Simulation summary

| Compound | Space group | Case | Functional | Remark | Result |
|---|---|---|---|---|---|
| 1T-NbS2 | - | As_S center, 1 in 18 | SevenNet-l3i5 (machine-learned potential) | doubtful: it includes the strain energy of another functional's geometry | substitution energy 1.05 eV |
| SrPb4Se5 | Immm | - | PET-OMat-S (machine-learned potential) | - | shear modulus (Hill average) 23.75 GPa; Young's modulus (Hill average) 60.48 GPa; Poisson's ratio (Hill average) 0.273; longitudinal speed of sound in a polycrystal 3.257 km/s; transverse speed of sound in a polycrystal 1.819 km/s; elastic Debye temperature 193.3 K |
| FrMnO6At | P312 | Fr_i^× center, 27-atom cell | BEEF-vdW | not the ground state | net spin moment of the cell 8 μB; largest spin moment on one atom 2.489 μB |
| cadmium mercury telluride Cd6HgTe7 | P1 | - | r2SCAN | - | lattice constant a 4.641 Å; lattice constant b 8.034 Å; lattice constant c 13.91 Å |
| Ca-Rh-Ga compound CaRh3Ga2 | P6/mmm | H_i^× center, 36-atom cell | r2SCAN | - | largest shift of a host atom 0.100 Å |
| V6FeIr | Pm-3 | neutral Ir-on-Fe antisite, 32-atom cell, from the pure elements | PBEsol | - | formation energy -1.22 eV |
| (11-20)-oriented ordered Hf0.5Zr0.5Pd2In surface | P-6m2 | 4.5 Å film | r2SCAN | - | mean distance to the nearest neighbour 2.688 Å; distance between the film's outermost nuclei 2.830 Å; shortest distance between two atoms 2.636 Å |
| Ta-Ir compound TaIr5 | Cmmm | (010) surface plane, 5.8 Å film | r2SCAN | - | mean distance to the nearest neighbour 2.668 Å; distance between the film's outermost nuclei 3.662 Å; shortest distance between two atoms 2.668 Å |
| GeSb2SeTe3 | Cm | Li_Ge center (next to 3 Te), 1 in 6 | rVV10 | - | lattice constant a 7.411 Å; lattice constant b 4.287 Å; lattice constant c 27.51 Å; mean distance from the doped site to its 3 nearest neighbours 2.820 Å; change in volume per atom -0.714 % |
| MnCoGe | Pnma | (001) surface, 7.0 Å film | HSE06 | doubtful | work function 4.60 eV |
| Co-Pt compound Co2Pt7 | Fmmm | - | MEAM (force field) | - | bulk modulus 260 GPa |
| CdHgTe2 | I-42d | (110) surface, 6.9 Å film | r2SCAN+D3(BJ)-ATM | - | calculated band gap 1.42 eV |
| NbSn2PtTe2Se6 | P-1 | - | rev-vdW-DF2 | doubtful: the cell and its end members may not have kept one structure | energy of mixing from NbSn2PtTe8 and NbSn2PtSe8 in the P2/m structure 4.730 meV/atom |
| ZrNb2CN2 | P-3m1 | Ta_Zr center, 1 in 4 | r2SCAN+rVV10 | - | density of states within about 0.4 eV of the Fermi level 0.391 states/eV per atom |
| lanthanum palladium phosphide La2Pd6P | R-3m | (0001) surface plane, 22.6 Å film | HSE06 | - | work function 4.14 eV |
| Zr-Sn compound Zr3Sn | Pm-3m | (111) surface plane, 7.6 Å film | PBEsol | - | work function 4.16 eV |
| hafnium vanadium oxide HfV3O8 | Cm | - | r2SCAN | - | density of states within about 0.4 eV of the Fermi level 0.234 states/eV per atom; spin polarisation near the Fermi level 99.88 %; largest spin moment on one atom 1.104 μB |
| Sr2V2O7 | C2/m | Ta substituting for V, 1 in 6 | r2SCAN+rVV10 | - | substitution energy -0.88 eV |
| V-Al compound V2Al3 | P4/m | (100) surface plane, 9.0 Å film | r2SCAN | - | surface energy 2.24 J/m2 |
| BaAs2O6 | C2/c | Sn_As center (6-fold site), 1 in 8 | vdW-DF-C09 | doubtful | net spin moment of the cell 0.325 μB; largest spin moment on one atom 0.038 μB |
| (11-20)-oriented ordered Sr0.5Ca0.5CuP surface | P-3m1 | 6.0 Å film | HISS | doubtful: this k-mesh is coarse for a metal | electron affinity 2.98 eV |
| ordered InP0.75As0.25 | - | film with its surfaces parallel to the (11-20) planes, about 10 Å thick ({110} on the underlying cubic axes), with Sb for the outermost As | BEEF-vdW | - | ionization energy 5.27 eV |
| Mo-Mn-Fe-Ga compound MoMnFeGa | F-43m | - | MACE-MPA-0 (machine-learned potential) | without LO-TO splitting | highest zone-center phonon frequency 238 cm-1 |
| ordered MoSSe0.5Te0.5 | - | two-dimensional (2D) nanosheet | BEEF-vdW | doubtful | ionization energy 5.32 eV |
| W-Ir-Ni compound W5Ir4Ni | P4/mmm | - | SOGGA | - | density of states within about 0.2 eV of the Fermi level 0.564 states/eV per atom |
| Ca-Pt-Ga compound CaPtGa6 | P4/mmm | Pd_Pt center, 1 in 4 | PBEsol | - | density of states within about 0.4 eV of the Fermi level 0.288 states/eV per atom |
| TaCrN | P31m | - | r2SCAN+rVV10 | - | density of states within about 0.4 eV of the Fermi level 0.652 states/eV per atom |
| strontium yttrium selenide Sr4YSe5 | I4/m | Te_Se center (next to 4 Sr and 2 Y), 1 in 15 | rev-vdW-DF2 | - | density of states within about 0.4 eV of the Fermi level 0.277 states/eV per atom |
| cerium titanium germanide CeTiGe | P4/nmm | (100) surface plane, 10.0 Å film | MACE-MPA-0 (machine-learned potential) | - | surface energy 1.32 J/m2 |
| Cs2PdSe2 | Pbam | - | HSE06 | - | volume 33.0 Å³/atom |
| rubidium cadmium tin chloride Rb2CdSnCl6 | R-3 | (10-10) surface plane, 6.6 Å film | HSE06 | - | ionization energy 6.28 eV |
| scandium indium aluminum nitride Sc3InAl2N6 | P2/m | Al_Sc^× center (site 1 of 2), 24-atom cell, from the pure elements | r2SCAN | doubtful | formation energy 1.52 eV |